Simulation summary

Within DFT-PBEsol, cristobalite-type aluminium phosphate (space group I-4, tetragonal) (on the lattice of AlAsO4) is found to have a mean distance from the P site to its 4 nearest neighbours of 1.533 Å.